compound  space group  method  lowest Γ-point phonon frequency excluding acoustic modes (imaginary reported as negative) [1/cm]
ZrSiC₂  P3m1  PBE  31.26